DFT results

| Crystal | Symmetry | Case | Functional | Remark | Result |
|---|---|---|---|---|---|
| VN2S6 | R3 | +2.25% biaxial strain in the (0001) plane | r2SCAN+D3(BJ) | doubtful: two programs disagree under rVV10 | lattice constant c 17.54 angstrom |
| SrPdAg4 | P-6m2 | -1% biaxial strain in the (10-10) plane | r²SCAN | - | lattice constant c 4.523 angstrom; ρ_calc 8.402 g cm⁻³; average nearest-neighbor distance ⟨d_NN⟩ 2.850 angstrom; minimum distance from Sr to its nearest neighbors 3.224 angstrom; distance from strontium to the furthest atom in its first coordination sphere 3.622 angstrom; strain perpendicular to the (10-10) plane 0.975 % |
| CoPd5 | P-62m | +0.75% biaxial strain in the (10-10) plane | GGA-PBEsol | - | lattice constant c 4.461 angstrom; ρ_calc 11.53 g cm⁻³; average nearest-neighbor distance ⟨d_NN⟩ 2.668 angstrom; minimum distance from Co to its nearest neighbors 2.685 angstrom; distance from cobalt to the furthest atom in its first coordination sphere 2.725 angstrom; strain perpendicular to the (10-10) plane -0.719 % |
| LiCl3 | R-3m, No. 166 | - | HSE | doubtful: two programs disagree under PBEsol | lattice constant c 21.20 angstrom |
| ZnHgMg4Te6 | P3m1, No. 156 | - | HSE | doubtful: two programs disagree under PBEsol | lattice constant c 22.31 angstrom |